DFT results

crystal & space group & system & functional & remark & enthalpy of formation [eV atom⁻¹] \\
\hline
RuIrNi$_{2}$Al$_{4}$ & R$\bar{3}$m & - & r²SCAN & doubtful: it includes the strain energy of another functional's geometry & -0.8 \\
HfZrTa2O8 & Pm & - & SCAN & doubtful: it includes the strain energy of another functional's geometry & -3.2 \\
antiperovskite Mn$_{3}$GaC & - & ferromagnetic configuration & r²SCAN & doubtful: it includes the strain energy of another functional's geometry & 0.0 \\
RuNiSi$_{4}$ & R$\bar{3}$m & - & GGA-PBE & doubtful: it includes the strain energy of another functional's geometry & -0.3 \\